Simulation summary

r2SCAN+rVV10 gives BaNiSi (Cmce, no. 64) a cell volume per atom of 23.9 Å³/atom.

PBEsol+DMFT predicts that FeCo3Ni2 (P3m1) has a long-time d-shell moment in the paramagnet (maximum over sites) of 1.282 μB, a maximum equal-time d-shell moment of 2.182 μB and an effective mass enhancement of 2.184.

DFT (PBEsol) predicts that a slab model of the (110) surface of Ti<sub>3</sub>WRu<sub>2</sub> (~9 Å thick) has an a of 4.332 Å, a unit-cell parameter b of 9.333 Å, an average distance from each atom to its closest neighbor of 2.585 Å and a geometric thickness (center to center of the outermost atoms) of 6.460 Å.

r2SCAN meta-GGA gives an Ag-on-Pt substitution (AgPt) in PtNi<sub>2</sub>Cu<sub>5</sub> (Pbam, no. 55) (1 of 4 replaced) an a of 5.113 Å, a unit-cell parameter b of 10.21 Å, a unit-cell parameter c of 3.597 Å, a doped-site bond distance d<sub>avg</sub>, averaged over the 12 nearest neighbours of 2.594 Å and a change in average atomic volume of 0.351 %.